Simulation summary

HfSn3Se2S6, sheet by r²SCAN (remark: doubtful: it includes the strain energy of another functional's geometry) → energy of mixing from HfSn3Se8 and HfSn3S8 as such sheets 7.645 meV/atom